DFT results

Within rev-vdW-DF2, the surface reaction AlH(N(CH3)3)(ads) → Al(N(CH3)3)(ads) + H(ads) on Pt(111) (remark: this method missed its lab check; a pose with a barely broken bond is lower; the saddle is mainly another motion than the bond's breaking) is found to have an activation barrier from the adsorbed reactant of 0.02 eV.
Within HSE06 on r2SCAN geometries, an O atom (bonded to 2 Ga and 1 Zn; 3.52 Å from the defect) at an O vacancy (charge +2; the missing O was bonded to 1 In, 1 Ga and 1 Zn; nearest metals In at 2.4 Å, Zn at 2.5 Å, Ga at 3.0 Å, Ga at 3.4 Å and Zn at 3.8 Å) in InGaZnO4 in a low-density amorphous state at 4.75 g/cm³ (remark: such values missed their lab check; a learned potential made the glass; includes a lasting rearrangement of the glass) is found to have a quadrupole coupling C_Q of ¹⁷O of 6.06 MHz.
An F atom (bonded to 3 Cu of the surface; one of 3 alike) of reacted BrF3 (split into Br (on Cu) and 3 × F (on Cu)) on clean (111) surface of copper (surface coverage 1.14 nm⁻²) was studied in PBEsol ΔSCF on r2SCAN+rVV10 geometries (remark: its lab check passed, but had no case like this; other products may be lower), where its core-level F 1s binding energy (from the Fermi level, calibrated to one measured line) equals 683.14 eV.
Within CCSD(T)//ωB97X-D3(BJ), gaseous AlMe2(OiPr) (name: isopropoxodimethylaluminium (DMAI)) (remark: not checked against measurements) is found to have a vertical ionization energy of 9.87 eV and an adiabatic ionization energy of 9.02 eV.
the gas-phase reaction Zr(NH2)(OMe)3 → Zr(NH2)(OMe)2 + OMe was studied in r2SCAN-D4//PBE0-D3(BJ) (remark: not checked against measurements), where its bond dissociation enthalpy at 298 K equals 442.3 kJ/mol.
a free-standing Hf0.5Zr0.5O2 slab (parent phase: monoclinic P21/c, orientation: (-101), cation layers: 12) (layered order with Hf and Zr each on every other plane, no surface passivation) was studied in one-shot HSE06 on r2SCAN+rVV10 orbitals and geometries (remark: this method missed its lab check; the k-mesh can miss a band edge), where its ionisation energy (from the bulk band edge, mean of both faces) equals 7.62 eV.
Within HSE06 on r2SCAN geometries, an O atom (bonded to 2 In and 2 Zn at 1.93 to 2.24 Å) in amorphous mixed oxide of indium, gallium and zinc in the atomic proportions 1:1:2 (quenched, defect-free, sample ID 5) (remark: such values missed their lab check; a learned potential made the glass) is found to have a quadrupole coupling C_Q of ¹⁷O of 2.37 MHz.
Within DFT-r2SCAN, B3-type GaN with cation-site occupancies of 25% Zn and 25% Hf (zero stress, one Ga24Zn12Hf12N48 special quasirandom structure (SQS)) (remark: not checked against measurements) is found to have an energy relative to the wurtzite phase of 29.6 meV per formula unit.
wurtzite GaN with La on 33.3% of the cation sites (stress-free, one quasi-random Ga32La16N48 cell, single domain) was studied in r2SCAN+rVV10 (remark: not checked against measurements), where its piezoelectric constant e33 equals 1.05 C/m², its piezoelectric constant e31 equals -1.02 C/m², its piezoelectric constant e15 equals -0.76 C/m² and its piezoelectric constant e31,f of a clamped film equals -1.52 C/m².
Within DFT-HSE06, an N dangling bond (backed by three Ga) near the interface of Al2O3 on Al0.25Ga0.75N(0001) (1.0 Å into the Al0.25Ga0.75N from interface 2, the N face, (000-1), of Al0.25Ga0.75N against Al2O3, total charge +1, reaction: among the atoms of N-H + H on an anion, a step that breaks N-H and O-H and forms N-H and O-H) (remark: one path at one site in one model; not checked against measurements) is found to have a reaction energy (final less initial state) of 0.00 eV.
Within ωB97M-V//ωB97X-D3(BJ), the gas-phase dissociative ionization e⁻ + Mg(NMe2)2 → Mg(NMe2)⁺ + NMe2 + 2 e⁻ (remark: not checked against measurements; a ground state's spin is unsure) is found to have a thermochemical threshold energy at 0 K of 9.75 eV.
Within ωB97M-V//r2SCAN+rVV10, pyridine adsorbed on hydroxylated wurtzite ZnO(10-10), with 3.0 terminal OH, 3.0 bridging OH and 3.0 H2O per nm² (intact molecule, surface coverage 0.75 nm^-2) (remark: not checked against measurements) is found to have an adsorption energy (negative if bound) of -0.61 eV.